At the r2SCAN meta-GGA level, Co2PS3 (P21) shows a mean atoms-in-molecules (AIM) charge on Co of 0.61 e, a mean atoms-in-molecules (AIM) charge on P of 0.13 e and a mean atoms-in-molecules (AIM) charge on S of -0.45 e.